Calculated properties

* B-for-Si substitution at the (110) twin interface in MnP-type NiSi, solute coverage of one atom per 0.68 nm²: RPBE (remark: not checked against measurements) segregation energy at the most stable site, relative to a substitutional site in bulk NiSi (negative = favorable segregation) -0.33 eV